Computed values

| compound | symmetry | functional | result |
|---|---|---|---|
| monoclinic Zn3TeS2 | Cc, no. 9 | r2SCAN shifted to the HSE06 gap | refractive index at long wavelengths 2.47; electronic permittivity 6.09; refractive index at 589 nm 2.62; birefringence at long wavelengths 0.007; birefringence at 589 nm 0.017; onset of direct absorption at 1 per μm 2.74 eV |
| triclinic CuSnF6 | P-1, no. 2 | r2SCAN shifted to the HSE06 gap | refractive index at long wavelengths 1.47; electronic permittivity 2.15; refractive index at 589 nm 1.48; birefringence at long wavelengths 0.024; birefringence at 589 nm 0.026; Abbe number 72 |
| triclinic C17H12ClN3O5 | P-1, no. 2 | r2SCAN+rVV10 shifted to the HSE06 gap | refractive index at long wavelengths 1.88; electronic permittivity 3.53; refractive index at 589 nm 2.00; birefringence at long wavelengths 0.573; birefringence at 589 nm 0.782; onset of direct absorption at 1 per μm 2.94 eV |
| triclinic tellurium(II) bromide | P1, no. 1 | r2SCAN+rVV10 shifted to the HSE06 gap | refractive index at long wavelengths 2.89; electronic permittivity 8.34; refractive index at 589 nm 4.17; birefringence at long wavelengths 0.409; birefringence at 589 nm 2.341; onset of direct absorption at 1 per μm 1.92 eV |
| Sb2PoSe2 | R3m | r2SCAN+rVV10 shifted to the HSE06 gap | refractive index at long wavelengths 5.71; electronic permittivity 32.6; refractive index at 589 nm 5.81; birefringence at long wavelengths 0.564; birefringence at 589 nm 2.235; onset of direct absorption at 1 per μm 0.66 eV |
| rhombohedral Cs4ScPu3S8 | R-3m, no. 166 | r2SCAN+rVV10 shifted to the HSE06 gap | refractive index at long wavelengths 2.28; electronic permittivity 5.19; refractive index at 589 nm 2.62; birefringence at long wavelengths 0.207; birefringence at 589 nm 0.512; onset of direct absorption at 1 per μm 2.01 eV |
| C14H15BrO | P21 | r2SCAN+rVV10 shifted to the HSE06 gap | refractive index at long wavelengths 1.74; electronic permittivity 3.04; refractive index at 589 nm 1.78; birefringence at long wavelengths 0.289; birefringence at 589 nm 0.331; Abbe number 27 |
| rhombohedral Gd3InO6 | R-3, no. 148 | r2SCAN shifted to the HSE06 gap | refractive index at long wavelengths 1.95; electronic permittivity 3.82; refractive index at 589 nm 1.99; birefringence at long wavelengths 0.010; birefringence at 589 nm 0.011; Abbe number 40 |